Computed values

tetragonal SrGa2O4 (I-42d) by r2SCAN shifted to the HSE06 gap → n_⊥c (λ = 589 nm) 1.82, refractive index along the c axis at 589 nm 1.83
ZrH2Cl6 (C2/c) by r2SCAN+rVV10 shifted to the HSE06 gap → n(589 nm) at 37° from the a axis 1.80, refractive index along the b axis at 589 nm 1.82, n (λ = 589 nm, E at 29° to c) 1.87
orthorhombic SrI2 (Pbca) by r2SCAN shifted to the HSE06 gap with spin–orbit coupling → refractive index n along [100] at λ = 589 nm 2.02, refractive index along the b axis at 589 nm 2.02, refractive index along the c axis at 589 nm 2.03; vs experiment: SrI2 (Pbca): refractive index = 2.05 (at 435 nm, Eu-doped), refractive index = 2.05 (at 435 nm, Eu-doped scintillator, at emission maximum)
triclinic SrLaCuOsO6 (P1) by r2SCAN shifted to the HSE06 gap → refractive index at 589 nm nearly normal to the ab plane 2.34, principal refractive index at 589 nm (39° from b) 2.86, n(589 nm) at 39° from the a axis 2.96
tetragonal Y5AgS8 (I-4) by r2SCAN shifted to the HSE06 gap → n_⊥c (λ = 589 nm) 2.86, refractive index along the c axis at 589 nm 2.84
rhombohedral Ni2FeTi3(PO4)6 (R3) by r2SCAN+U shifted to the HSE06 gap → n_⊥c (λ = 589 nm) 1.92, refractive index along the c axis at 589 nm 1.87
triclinic C17H17BrO4 (P-1) by r2SCAN+rVV10 shifted to the HSE06 gap → n(589 nm) at 47° from the a axis 1.59, n (λ = 589 nm, E at 42° to c) 1.73, principal refractive index at 589 nm (34° from b) 1.86
Rb2Pm2NpS6 (C2/m) by r2SCAN+rVV10 shifted to the HSE06 gap → refractive index at 589 nm normal to the ab plane 2.04, n(589 nm) at 5° from the a axis 2.23, principal refractive index at 589 nm (5° from b) 2.24
CoTi4(PO4)6 (R-3) by r2SCAN+U shifted to the HSE06 gap → n_⊥c (λ = 589 nm) 1.88, refractive index along the c axis at 589 nm 1.87
triclinic C10H9AuBrNS (P-1) by r2SCAN+rVV10 shifted to the HSE06 gap → principal refractive index at 589 nm (26° from b) 1.69, n (λ = 589 nm, E at 16° to c) 2.02, n(589 nm) at 52° from the a axis 2.24
monoclinic Li3Y2ScTe6 (C2/m) by r2SCAN shifted to the HSE06 gap with spin–orbit coupling → refractive index at 589 nm normal to the ab plane 3.12, refractive index along the b axis at 589 nm 3.59, refractive index n along [100] at λ = 589 nm 3.60
orthorhombic CsPdUS3 (Cmcm) by r2SCAN+rVV10 shifted to the HSE06 gap → refractive index n along [100] at λ = 589 nm 2.36, refractive index along the b axis at 589 nm 2.49, refractive index along the c axis at 589 nm 3.06
hexagonal Ce3AlVS7 (P63) by r2SCAN shifted to the HSE06 gap → n_⊥c (λ = 589 nm) 2.59, refractive index along the c axis at 589 nm 2.60
orthorhombic CsNpWO6 (Imma) by r2SCAN shifted to the HSE06 gap → refractive index n along [100] at λ = 589 nm 2.34, refractive index along the b axis at 589 nm 2.30, refractive index along the c axis at 589 nm 2.42
NaTlNiF6 (P-31c) by r2SCAN+U shifted to the HSE06 gap → n_⊥c (λ = 589 nm) 1.60, refractive index along the c axis at 589 nm 1.53
orthorhombic Tl2NiO4 (Ima2) by r2SCAN+U shifted to the HSE06 gap → refractive index n along [100] at λ = 589 nm 2.59, refractive index along the b axis at 589 nm 2.60, refractive index along the c axis at 589 nm 2.57